First-principles data

An O atom (bonded to 3 In; 3.77 Å from the defect) at interstitial H (charge -1; as a hydroxyl; nearest metals In at 2.6 Å, In at 2.8 Å, In at 2.8 Å, In at 2.9 Å and Ga at 3.0 Å) in a-InGaO (In:Ga = 3:1) was studied in r²SCAN (remark: such values missed their lab check; a learned potential made the glass; the structure isn't a minimum in HSE06; it may ionize in a larger cell; metals trap two of the electrons, and in HSE06 such forms are almost never as stable as charge +1; includes a lasting rearrangement of the glass), where its ¹⁷O quadrupolar coupling constant C_Q equals 5.03 MHz and its quadrupolar asymmetry parameter ηQ equals 0.17.